Simulation summary

The ligand transfer F* + NbCl5 → Cl* + NbFCl4, which hands Cl to a top Li atom (originally bonded to 5 F) on LiF(100) (1.18 nm² cell) was studied in transition-state theory on rev-vdW-DF2//r2SCAN+rVV10 (remark: r2SCAN+rVV10 missed its lab check on barriers; a higher saddle may lie on the way; a lower path may exist; the products lie above the transition state; this method's largest rise lies between other states), where its log10 of the rate of crossing the barrier in s⁻¹ (from the gas at 1 Torr, per free site, 150 °C) equals 2.5, its log10 of the rate of crossing the barrier in s⁻¹ (from the gas at 1 Torr, per free site, 250 °C) equals 2.1, its log10 of the rate of crossing the barrier in s⁻¹ (from the gas at 1 Torr, per free site, 350 °C) equals 1.9, its log10 of the rate constant of crossing the barrier in s⁻¹ (from the adsorbed state, 150 °C) equals 4.0, its log10 of the rate constant of crossing the barrier in s⁻¹ (from the adsorbed state, 250 °C) equals 5.7 and its log10 of the rate constant of crossing the barrier in s⁻¹ (from the adsorbed state, 350 °C) equals 6.8.
Within transition-state theory on rev-vdW-DF2//r2SCAN+rVV10, the reaction InCH3(g) + H* → InH(CH3)* (insertion in a surface bond) at a surface Al atom on H/AlN(0001) (H on three top atoms in four, 1.00 nm² cell) (remark: not checked against measurements; a lower path may exist) is found to have a log10 of the rate of crossing the barrier in s⁻¹ (from the gas at 1 Torr, per free site, 1350 °C) of 4.2, a log10 of the rate of crossing the barrier in s⁻¹ (from the gas at 1 Torr, per free site, 1600 °C) of 4.1, a log10 of the rate constant of crossing the barrier in s⁻¹ (from the adsorbed state, 1100 °C) of 7.0, a log10 of the rate constant of crossing the barrier in s⁻¹ (from the adsorbed state, 1350 °C) of 7.9 and a log10 of the rate constant of crossing the barrier in s⁻¹ (from the adsorbed state, 1600 °C) of 8.6.